r2SCAN run on V_O filled by one H in amorphous InGaZnO4 (cooling rate = 3 K/ps), q = +1, H bound to Zn (1.74 Å), In (2.07 Å) and In (2.09 Å), with its nearest O at 2.66 Å (remark: a learned potential made the glass; this method's wavenumbers just missed their lab check) finished: highest harmonic wavenumber of H = 1267 cm^-1, Bader charge on H = -0.47 e